Calculated properties

copper (Fm3̄m), (100) cleavage with La replacing Cu atoms at the fracture plane, 3.92 La atoms/nm² (1 per 4 primitive surface cells), charge-neutral supercell, cleaved between atomic layers 1.79 Å apart / r2SCAN+rVV10 on r2SCAN geometries (remark: not checked against measurements) / relaxed W_sep (total for the two surfaces) 1.807 J/m^2